First-principles data

Crystal; Case; Theory; Remark; Result
polar o-Hf₀.₅Zr₀.₅O₂ co-doped on the cation sublattice with Al (12.5%) and Nb (12.5%); no applied stress, one SQS realization with cell contents Hf₁₂Zr₁₂Al₄Nb₄O₆₄; LDA; not checked against measurements; ε∞ (mean) 5.38
freestanding (100)-oriented film of rocksalt ZnO (Fm-3m, 6 cation layers thick); bare surfaces; LDA on r²SCAN+rVV10 geometries; not checked against measurements; "surface energy per unit area (mean of both faces) 0.97 J m-2; energy difference ΔE relative to the bulk P63mc wurtzite polymorph 399.6 meV per cation; energy of the crystal that it was cut from relative to the bulk wurtzite (P63mc) phase 216.6 meV per cation; absolute electrostatic potential energy difference between the vacuum regions on either side of the slab 0.01 eV"
reaction Ru(acac)3* → Ru(CH3C(O)CHC(CH2)O)(acac)2* + H* on Ru(0001) precovered with 7.5 H per nm²; 1.59 nm² cell, acac: acetylacetonate; harmonic transition-state theory on rev-vdW-DF2; "this method missed its lab check on clean surfaces' barriers; may be too fast, as any rise to the separated fragments isn't counted"; "log10 of the forward rate coefficient in s⁻¹ at 200 °C 12.4; log10 of the forward rate coefficient in s⁻¹ at 300 °C 12.5; log10 of the forward rate coefficient in s⁻¹ at 400 °C 12.6"
(101) surface of α-cristobalite SiO₂ with an areal chlorine density of 4.9 nm⁻²; butanethiol adsorbed, simulation cell cross-section 1.63 nm²; transition-state theory on optB88-vdW//r²SCAN+rVV10; not checked against measurements; "lg(k_des/s⁻¹), molecular desorption, T = 150 °C 11.4; lg(k_des/s⁻¹), molecular desorption, T = 250 °C 12.5"
short-circuited metal-insulator-metal stack (metal: Al(111), insulator: wurtzite Al₀.₆₇Sc₀.₃₃N(0001)); 8 cation planes thick, ordered alloy with zigzag chains of the rarer cation, fcc Al strained to fit the film, abrupt single-domain model, with 1 N removed and 1 O added for each outermost cation at its top interface, polarized away from the top interface; HSE06 band edges on the r²SCAN+rVV10 line-up; this method missed its lab check; "electron Schottky barrier height with polarization pointing away from the interface 0.96 eV; n-type SBH (polarization into the interface) 1.49 eV; hole injection barrier at the electrode from which the polarization points away 3.36 eV; hole barrier height for polarization directed toward the interface 2.83 eV"
reaction TaCp(CO)4* + H* → Ta(CO)4* + CpH* on Si-terminated TaSi2(10-12); -; harmonic transition-state theory on optB88-vdW//rev-vdW-DF2; "the same calculation in rev-vdW-DF2 missed its lab check on barriers; the surface itself rearranges; a lower path, on which other bonds change too, may exist; DFT didn't follow the whole path"; "log10(kf/s⁻¹) at 200 °C, per site at unit coverages -3.1; log10(kf/s⁻¹) at 300 °C, per site at unit coverages -0.2; log10(kf/s⁻¹) at 400 °C, per site at unit coverages 1.8; common logarithm of the rate constant of the back reaction in s⁻¹ per site, at 300 °C and unit coverages -5.0"
Ge vacancy close to the interface of a Si₀.₅Ge₀.₅ epilayer pseudomorphically strained to Si(001); 4.9 Å into the Si0.5Ge0.5 from interface 1, at a site bonded to 2 Ge + 2 Si, Fermi level at the VBM of Si0.5Ge0.5, against Ge; HSE06; "one site in one model; not checked against measurements"; "ΔEf, charge state 0 3.08 eV; ΔEf, charge state -1 3.46 eV; ΔEf, charge state -2 3.98 eV"
isolated neutral Li–Fe atom pair; lowest electronic state found, relative to the separated-atom limit; scalar-relativistic Hartree-Fock; not checked against measurements; "interaction energy at a separation of 0.07 Å 9746.4 eV; interaction energy at a separation of 0.1 Å 5740.4 eV; interaction energy at a separation of 0.125 Å 4033.5 eV; interaction energy at a separation of 0.15 Å 2974.6 eV; interaction energy at a separation of 0.2 Å 1749.7 eV; interaction energy at a separation of 0.25 Å 1090.4 eV"